PET-OMAD-S (machine-learned potential) run on monoclinic VNbIn₂O₈ in P2, no. 3 finished: bulk modulus = 165 GPa
DFT (LDA) run on cubic FeCrTa₂ in Fm3̄m, no. 225, +2% (001) biaxial strain finished: density of states within about 0.2 eV of the Fermi level = 0.578 states/eV per atom, mean Fermi velocity = 2.794 10⁵ m/s, energy relative to the unstrained cell = 17.91 meV/atom, mean in-plane stress, positive in tension = 10.26 GPa
DFT-PBEsol run on orthorhombic Ca₂Cu₂AsBi in Amm2, no. 38 finished: volume = 21.7 Å³/atom
DFT-r2SCAN run on CdZn3Te4 in Pm finished: density = 5.633 g/cm³, mean distance to the nearest neighbour = 2.668 Å, lattice constant a = 7.231 Å, lattice constant b = 4.381 Å, lattice constant c = 7.621 Å, β of the conventional cell = 90.03 °
MS1 run on orthorhombic In₂PdLaSi in Imm2, no. 44 (remark: doubtful: it includes the strain energy of another functional's geometry) finished: energy of formation = -0.56 eV/atom
DFT-HSE06 run on rhombohedral Ga₂In₃N₄As in R3m, no. 160, under uniaxial strain of +2.25% in the [0001] direction, other dimensions fixed finished: calculated band gap = 0.00 eV
PET-OMat-S+D3(BJ) (machine-learned potential) run on trigonal HfSSe in P3m1, no. 156, P = 8 GPa finished: volume = 20.0 Å³/atom
DFT-HSE06 run on orthorhombic PdCa₂O₄ in Cmmm, no. 65 finished: calculated smallest direct gap = 3.189 eV